Computed values

Ta3Fe3Ni3Al2Ga (Imm2)
functional: PBEsol+DMFT
calculated VBM–CBM gap: 0.00 eV

TiTl₂Br₆ (C2/m, No. 12), keeping the Tl₂ZrBr₆ lattice
functional: HSE06
calculated VBM–CBM gap: 2.59 eV

In₂ScTe₂S₂ (Cm, No. 8)
functional: HISS
calculated VBM–CBM gap: 0.00 eV

ordered Sn₀.₅Si₀.₅O₂ (I4̄, No. 82), at a pressure of 5 GPa
functional: DSH
calculated VBM–CBM gap: 6.76 eV

HfZnO₃ (Pnma, No. 62)
functional: M11
calculated VBM–CBM gap: 10.97 eV

CdCaAsH (P6₃mc, No. 186)
functional: HSE06
calculated VBM–CBM gap: 1.87 eV

ordered Sn₀.₉Si₀.₁ (R3m, No. 160), +3% (0001) biaxial strain, out-of-plane dimension fixed
functional: HSE06
calculated VBM–CBM gap: 0.00 eV

CsKH2O2 (P1)
functional: DD-r2SCANH
calculated VBM–CBM gap: 7.29 eV

Hg₂ZnTe₃ (I2₁2₁2₁, No. 24)
functional: r2SCAN+rVV10
calculated VBM–CBM gap: 0.00 eV

SnSi₅ (Cmc2₁, No. 36), keeping the GeSi₅ lattice
functional: HSE06
calculated VBM–CBM gap: 0.70 eV

Na2H2ClF3 (Pm)
functional: sX-LDA
calculated VBM–CBM gap: 5.52 eV

low quartz (SiO₂), ε_biax = -1% in the (0001) plane
functional: r2SCAN
calculated VBM–CBM gap: 6.67 eV
observed: unstrained SiO2 (quartz, P3121): band gap 9.0 eV (approximate)

Ge₅Sn (P3m1, No. 156)
functional: WC
calculated VBM–CBM gap: 0.00 eV

Ga₂ZnY (P4/mmm, No. 123)
functional: HSE06
calculated VBM–CBM gap: 0.00 eV

AuCaSrP (F4̄3m, No. 216)
functional: AM05
calculated VBM–CBM gap: 0.44 eV

ordered Al₀.₅Ga₀.₅N (Cm, No. 8)
functional: LDA
calculated VBM–CBM gap: 3.07 eV